Calculated properties

r2SCAN meta-GGA predicts that the Mn_{i}–B_{Si} complex in Si (charge 0, Cs but nearly C3v symmetry, local vibrational mode: the 3rd highest of 3) (remark: less sure, as it changed much in a smaller cell) has an ω_harm of 529 1/cm and an ω_harm (defect B: ¹¹B → ¹⁰B) of 545 1/cm.

r2SCAN-D4//ωB97X-D3(BJ) predicts that the gas-phase reaction Ru(cyclo[CHCHCHCHN])(EtCp) + Si(NH2)4 → Ru(cyclo[CHCHCHCHN])(NH2) + Si(NH2)3(cyclo[C(CH2CH3)CHCHCHCH]) (second reactant: a molecular model of an amino group; surface modeled: silicon nitride) (remark: not checked against measurements) has an enthalpy of the singlet transition state for step 1 of 2 relative to the separated reactants at 298 K of 246.1 kJ/mol.

harmonic transition-state theory on r2SCAN+rVV10//rev-vdW-DF2 predicts that the reaction Ru(CH2CHCH2)2(cod)* → Ru(cyclo[CCH2CH2CHCHCH2CH2CH])(CH2CHCH2)2* + H* on Ru(0001) precovered with 1.9 CH2CHCH2 per nm² (1.59 nm² cell, cod: 1,5-cyclooctadiene) (remark: the same calculation in rev-vdW-DF2 missed its lab check on clean surfaces' barriers; the barrier may be too high, as the path starts above the reactants' lowest state; any barrier to entering the layer is left out; may be too fast, as any rise to the separated fragments isn't counted) has a log10(reaction probability per collision from the gas) at 300 °C, site blocking by the layer ignored of -0.2.

HISS predicts that an O vacancy with added H near the interface of amorphous HfO2 on amorphous SiO2 (1.5 Å into the amorphous SiO2 from interface 1) (remark: one site in one model; a metastable level in HSE06; the defect moves or rebonds away from this site; includes a wider rearrangement of the stack; the same calculation in HSE06 missed its lab check) has a thermodynamic transition level ε(0/-1) relative to the valence band maximum of amorphous HfO2 of 4.08 eV.

LAK on r2SCAN geometries gives an O atom (bonded to 3 Ga at 1.80 to 2.03 Å) in a-Ga2O3 (defect-free, quenched sample 8) (remark: such values missed their lab check; a learned potential made the glass) a ¹⁷O NMR quadrupolar coupling parameter C_Q of 4.63 MHz.

harmonic transition-state theory on RPBE//rev-vdW-DF2 predicts that the reaction of adsorbed Al(CH3CH(CH2)CH3)3 with adsorbed CuI to Al(CH3CH(CH2)CH3)3I* + Cu* on η2 phase CuAl(001), Al/Cu-terminated, axes b < c < a (remark: only an estimate, as no saddle converged) has a log10 of the reverse reaction rate per site in s⁻¹ at unit coverages and 300 °C of 5.9.

PBE0-D3(BJ) on r2SCAN+rVV10 geometries predicts that the reaction Si-O + CH3OH → Si-OCH3 + H-O of one molecule with one Si-O bond in organosilicate glass (SiCOH) with one methyl group to three Si (modelled as Si30C10O55H30) (at one 1.62 Å bond picked for a low transition state, with the attacked Si bonded to 4 O, and the leaving O to 2 Si at an angle of 122° to the bond) (remark: the glass is a bond-switching model; a higher saddle may lie on the way) has a computed Eg(Γ) at the transition state of 8.08 eV.

collision-limit rate theory on ωB97M-V//ωB97X-D3(BJ) predicts that the gas-phase reaction Al(CH3O)2Cl + CH3OH → Al(CH3O)3 + HCl (remark: this method missed its lab check on rates; no saddle was found, and the real rate may be far lower) has a log10 of an upper limit on the rate constant (cm³ molecule⁻¹ s⁻¹) at 100 °C in the high-pressure limit of -13.9, a log10 of an upper limit on the rate constant (cm³ molecule⁻¹ s⁻¹) at 200 °C in the high-pressure limit of -13.2, a log10 of an upper limit on the rate constant (cm³ molecule⁻¹ s⁻¹) at 300 °C in the high-pressure limit of -12.7 and a log10 of an upper limit on the rate constant (cm³ molecule⁻¹ s⁻¹) at 400 °C in the high-pressure limit of -12.4.

r2SCAN+rVV10 predicts that the reaction O-TiCl3* + H2O → O-TiCl2(OH)* + HCl (co-reactant's ligand exchange; following O-H* + TiCl4 → O-TiCl3* + HCl; the grafted Ti is bonded to one O and one OH of the surface) on a-HfO2 (6.7 OH/nm²) (1.19 nm² cell) (remark: one patch of a glass that a learned potential made) has a d(Ti–O) of the new bond in the product of 1.98 angstrom.

r2SCAN meta-GGA gives cubic SrTiO3:H (Pm-3m) with H_O on 1.23% of O sites, 6.2×10²⁰ cm⁻³ (periodic array of neutral dopants, at the undoped r2SCAN lattice, no spin-orbit coupling) (remark: not checked against measurements) an EF relative to the CB edge (undoped host, equal number of excess electrons, jellium countercharge) of 0.112 eV.

rev-vdW-DF2 predicts that an ordered monolayer of the amine C12H27N (R-NH2 → RNH2*, R = dodecyl) on bare Ti(0001) surface (4.49 molecules per nm², 1 per cell) (remark: r2SCAN+rVV10's magnetism here may be an artefact; without spin, though the layer may be magnetic) has a number of gauche dihedrals in the tail chains of 0 per cell, a mean number of surface anchoring bonds of 1 per molecule and a N(molecule)–Ti(surface) bond length of 2.23 angstrom.

B3LYP-D4/C-PCM predicts that the second intermediate in the aqueous cleavage of the B-O bond of BF2-OSi(OH)3 (a cluster model of borosilicate glass) by H2F3⁻ (3 further explicit waters, etchant at 1 mol/L, associative path; at this point: adduct) has a B-O bond distance (bond to the leaving group) of 1.529 angstrom.

PBEsol on HSE06 geometries gives N on O's site next to a vacancy of Y in cubic Y2O3 [Ia-3] (charge -1, spin 1/2, on the Y site with 6 O at a mean 2.28 Å, about C1 symmetry, nucleus: Y with 5 O at 2.21 to 2.34 Å and 1 N at 2.55 Å, 2.55 Å from the atom with the most spin) (remark: this charge is never the stable one) a local spin population from Voronoi analysis of 0.004 electrons.

rev-vdW-DF2 predicts that the band of the scissor of OH2 bonded to Mg (one mode per cell) at the reacting site before the step Mg-O-H* + HfCl4 → Mg-O-HfCl3* + HCl (earlier: MgCp2 binds at O-H and loses Cp as CpH, then H2O replaces the grafted group's Cp with OH, releasing CpH) on SiO2(101) (α-cristobalite, 4.9 single silanols/nm²) (1.6 nm² cell) (remark: not checked against measurements; other bonds also changed, which the equation doesn't show) has an IR intensity per cell with the field normal to the surface of 13 km/mol.

HSE06 ΔSCF gives a Si atom (bonded to 1 O at 1.66 Å and 3 Si at 2.35 to 2.39 Å; 5.2 Å from the defect's centre; 1.0 Å into the Si from the interface) at interstitial H (charge -1; 1.3 Å into the amorphous SiO2 from the interface) in a stack of (110)Si/SiO2 structure (remark: atoms' shifts narrowly missed their lab check; one small model of the interface; the frozen core made Si's shifts 12% too large in test molecules) a Si 2p core-level shift (CLS) referenced to the same atom in the defect-free cell of -0.25 eV.

r2SCAN+rVV10 gives Mg_{i} in ordered GeSe0.75S0.25 [P-1, #2] (an ordered alloy) a distance between Mg and its nearest neighbor S in the +2 charge state of 2.39 angstrom.

HSE06 hybrid DFT gives Ga substituting for As near the pseudomorphic In0.5Ga0.5As/InP(001) interface (6.7 Å into the In0.5Ga0.5As from interface 1, at a site bonded to 2 Ga + 2 In) (remark: one site in one model; one charge is only metastable; this method missed its lab check) a (-1/-2) charge transition level above the VBM of In0.5Ga0.5As of 0.76 eV, an EC − Et (-1/-2, In0.5Ga0.5As) of -0.24 eV, a (-1/-2) charge transition level above the VBM of InP of 1.22 eV and an EC − Et (-1/-2, InP) of 0.10 eV.

r2SCAN meta-GGA predicts that the 16 O atoms (those within 4 Å of the defect) at an O vacancy holding two H (charge 0; as two H on metals; the missing O was bonded to 2 In and 1 Ga; nearest metals Ga at 1.7 Å, In at 2.2 Å, In at 2.2 Å, In at 3.6 Å and Ga at 3.7 Å) in amorphous In-Ga oxide (In:Ga = 1:1) (remark: not checked against measurements; a learned potential made the glass) has a mean initial-state chemical shift in O 1s binding energy with respect to the same sites in the defect-free host of -0.02 eV.

r2SCAN on HSE06 geometries gives the Vac_{O}–Al_{Zr} complex in monoclinic ZrO2 (charge +2, spin 1/2, on the O site with 3 Zr at a mean 2.09 Å, about C1 symmetry, nucleus: Zr with 7 O at 2.04 to 2.30 Å, 4.35 Å from the atom with the most spin) (remark: the isotropic part is numerically unsure by about 3 MHz; the isotropic part lacks core polarization; in a test radical the isotropic part was over 25% off the all-electron value) a ⁹¹Zr isotropic hyperfine coupling constant of -6.39 MHz.

LAK on r2SCAN geometries predicts that an O atom (bonded to 2 In and 2 Zn; to 2 In and 1 Zn without the defect; 2.67 Å from the defect) at an O vacancy holding one H (charge -1; as H on metal; the missing O was bonded to 1 Ga and 3 Zn; nearest metals Zn at 1.6 Å, Zn at 1.8 Å, Ga at 1.9 Å, Zn at 2.0 Å and In at 3.4 Å) in a-InGaZnO4 (remark: such values missed their lab check; a learned potential made the glass; metals trap two of the electrons, and in HSE06 such forms are almost never as stable as charge +1) has a ¹⁷O NMR quadrupolar coupling parameter C_Q of -3.27 MHz.

rev-vdW-DF2 gives an ordered monolayer of the sulfonic acid C8H18O3S (R-SO3H → RSO3* + H*, R = octyl, H* on a surface anion) on clean AlN(10-10) (2.59 molecules per nm², 2 per cell) a number of gauche dihedrals in the tail chains of 0 per cell, a mean number of surface anchoring bonds of 2 per molecule and an average O(molecule)–Al(surface) bond distance of 1.87 angstrom.

optB88-vdW//rev-vdW-DF2 predicts that SiH2I2(ads) → SiHI2(ads) + H(ads) on Si-terminated PtSi(011), axes b < a < c, at an Pt precoverage of 17.7 nm⁻² (1.58 nm² cell) (remark: the same calculation in rev-vdW-DF2 missed its lab check on clean surfaces' barriers; a pose with a barely broken bond is lower; an adsorbed state may be short-lived; the saddle is mainly another motion than the bond's breaking) has a reverse reaction barrier with respect to separately adsorbed products of 1.04 eV.

rev-vdW-DF2//r2SCAN+rVV10 gives a neutral Ca atom on Ga's site in H-terminated GaN(0001) (H on three top atoms in four, 1.05 nm² cell) (remark: r2SCAN+rVV10 missed its lab check; includes a rearrangement of the surface; may include the trapping of the dopant's carrier; the polar slab has an unscreened field) a segregation energy E(threefold top-layer site) − E(atomic layer 5) of -1.68 eV and a total-energy difference E3 − E5 for segregation from the fifth to the third atomic layer of 0.05 eV.

r2SCAN+rVV10 gives the reaction Si* + F* + H(Me2amd)(g) → Si(Me2amd)* + HF(g) (Me2amd = N,N'-dimethylacetamidinate) at a top Si atom (originally bonded to 3 N and 1 F) on F/NH-terminated β-Si3N4(0001) (6.0 F/nm², 6.0 NH/nm²) (1.50 nm² cell) (remark: not checked against measurements) a ΔE_rxn for the ligand-uptake step of 1.06 eV.